amorphous HfO2 surface bearing 6.7 OH groups per nm², tetraisopropoxohafnium adsorbed on a full inhibitor layer of aniline (bound by aniline + OH* → C6H6N* + H2O; 4.2 per nm²), less one molecule per cell,, 1.19 nm² cell | transition-state theory on rev-vdW-DF2//r2SCAN+rVV10 (remark: not checked against measurements; crowded by its periodic images; one patch of a glass that a learned potential made; with estimated vibrations) | Arrhenius parameter E_a of molecular desorption at 250 °C: 0.81 eV | base-10 logarithm of the rate constant for desorption of the intact molecule in s⁻¹ at 150 °C: 10.2 | base-10 logarithm of the rate constant for desorption of the intact molecule in s⁻¹ at 250 °C: 12.0